Crystal & Space group & System & Functional & Remark & Result \\
\hline
Ag3AsO3 & R3c & - & PBEsol & - & length of lattice vector a 8.004 Å; c-axis length 10.41 Å; calculated density 7.701 g/cc; nearest-neighbor distance averaged over all atoms 1.977 Å \\
GeScInSe4 & I-4m2 & -3% uniaxial strain along [001] & PBEsol & - & length of lattice vector a 5.501 Å; c-axis length 10.61 Å; calculated density 5.670 g/cc; nearest-neighbor distance averaged over all atoms 2.644 Å; minimum first-shell distance around In 2.697 Å; longest In bond length in the first coordination shell 2.750 Å \\
ordered Ba$_{0.5}$Sr$_{0.5}$TiO$_{3}$ & #123 & (001) biaxial strain, ε = -1.5% & PBEsol & - & length of lattice vector a 5.492 Å; c-axis length 3.977 Å; calculated density 5.767 g/cc; nearest-neighbor distance averaged over all atoms 2.112 Å; minimum first-shell distance around O 1.942 Å; longest O bond length in the first coordination shell 1.989 Å \\
Ba$_{2}$InCrO$_{5}$ & #46 & - & PBE+U & - & length of lattice vector a 16.31 Å; lattice parameter b 6.132 Å; c-axis length 6.005 Å \\
MgBeZn$_{2}$S$_{4}$ & #160 & -2.4% [1-100] uniaxial strain & PBEsol & - & length of lattice vector a 3.688 Å; c-axis length 37.20 Å; calculated density 3.271 g/cc; nearest-neighbor distance averaged over all atoms 2.239 Å; minimum first-shell distance around Be 2.077 Å; longest Be bond length in the first coordination shell 2.249 Å \\
Ag$_{2}$PNS$_{4}$ & #8 & - & PBE+D3(BJ) & - & length of lattice vector a 9.355 Å; lattice parameter b 3.487 Å; c-axis length 9.152 Å; calculated density 4.339 g/cc; nearest-neighbor distance averaged over all atoms 2.031 Å; conventional unit-cell parameter β 94.32 ° \\
ordered Mg$_{0.5}$Zn$_{0.5}$F$_{2}$ & #113 & (001) biaxial strain, ε = +2% & PBE & - & length of lattice vector a 4.838 Å; c-axis length 6.182 Å; calculated density 3.802 g/cc; nearest-neighbor distance averaged over all atoms 2.027 Å; minimum first-shell distance around F 2.017 Å; longest F bond length in the first coordination shell 2.097 Å \\
ordered Mg$_{0.5}$Hg$_{0.5}$Se & #160 & (0001) biaxial strain, ε = +0.8% & PBE & - & length of lattice vector a 4.387 Å; c-axis length 20.92 Å; calculated density 5.470 g/cc; nearest-neighbor distance averaged over all atoms 2.637 Å; minimum first-shell distance around Se 2.608 Å; longest Se bond length in the first coordination shell 2.714 Å \\
ErMn$_{2}$Ga$_{2}$Al$_{8}$ & #63 & - & PBE & - & length of lattice vector a 9.003 Å; lattice parameter b 10.14 Å; c-axis length 9.065 Å \\
MgZnO2 & P-4m2 & +1.5% biaxial strain in the (001) plane & PBE & - & length of lattice vector a 3.333 Å; c-axis length 4.443 Å; calculated density 4.093 g/cc; nearest-neighbor distance averaged over all atoms 1.997 Å; minimum first-shell distance around Mg 1.991 Å; longest Mg bond length in the first coordination shell 1.991 Å \\
Cu$_{7}$Al & #166 & - & PBEsol & - & length of lattice vector a 2.581 Å; c-axis length 49.16 Å; calculated density 8.287 g/cc; nearest-neighbor distance averaged over all atoms 2.526 Å; minimum first-shell distance around Cu 2.517 Å; longest Cu bond length in the first coordination shell 2.581 Å \\
ordered Hf$_{1.5}$Zr$_{1.5}$Al$_{3}$C$_{5}$ & #156 & (11-20) biaxial strain, ε = +1.5% & r2SCAN & - & length of lattice vector a 3.363 Å; c-axis length 27.89 Å; calculated density 6.705 g/cc; nearest-neighbor distance averaged over all atoms 2.147 Å; minimum first-shell distance around Zr 2.307 Å; longest Zr bond length in the first coordination shell 2.548 Å \\
Fe$_{3}$Co$_{3}$S$_{8}$ & #166 & (0001) biaxial strain, ε = +3% & PBE & doubtful & length of lattice vector a 6.707 Å; c-axis length 16.21 Å; calculated density 4.738 g/cc; nearest-neighbor distance averaged over all atoms 2.187 Å; minimum first-shell distance around S 2.128 Å; longest S bond length in the first coordination shell 2.325 Å \\
PdPtS$_{2}$ & #25 & - & PBEsol & - & length of lattice vector a 3.474 Å; lattice parameter b 6.084 Å; c-axis length 6.941 Å; calculated density 8.277 g/cc; nearest-neighbor distance averaged over all atoms 2.305 Å \\
FeB$_{2}$ & #62 & (010) biaxial strain, ε = -2% & r2SCAN & - & length of lattice vector a 4.697 Å; lattice parameter b 4.824 Å; c-axis length 3.641 Å; calculated density 6.238 g/cc; nearest-neighbor distance averaged over all atoms 1.830 Å; minimum first-shell distance around B 1.739 Å \\
Co5Pd & Amm2 & -1.5% biaxial strain in the (001) plane & PBEsol & - & length of lattice vector a 7.993 Å; lattice parameter b 2.502 Å; c-axis length 13.16 Å; calculated density 10.12 g/cc; nearest-neighbor distance averaged over all atoms 2.418 Å; minimum first-shell distance around Co 2.365 Å \\